Q: What does DFT-r2SCAN give for the (01-12) surface of Mn4Co3 in R-3?
A: The surface energy γ is 2.58 J m-2.